Ga<sub>8</sub>SbAs<sub>7</sub> in F-43m, No. 216, Sb-on-Ga antisite, site 16e at 0.62 0.62 0.62
functional: DD-RSH-CAM
remark: further charges may be stable
(2+/+) double donor level above the valence band: 0.57 eV
(2+/+) double donor level below the conduction band: 0.45 eV
(+/0) donor level above the valence band: 0.88 eV
donor ionization energy (+/0): 0.14 eV